We ran DFT (r2SCAN) on InGa2SnS6 (C2/c) and found that its volume per atom is 22.4 Å³ per atom.